DFT results

compound  space group  case  functional  result  experiment
MgNi4S6(0001) slab  R-3, no. 148  16.0 Å film  DFT (PBEsol)  specific surface energy 0.99 J/m²  -
lithium niobate(001) slab  C2/c, no. 15  4.9 Å film  r2SCAN meta-GGA  theoretical band gap 3.43 eV  bulk LiNbO3 (R3c): band gap = 4.0 eV (approximate)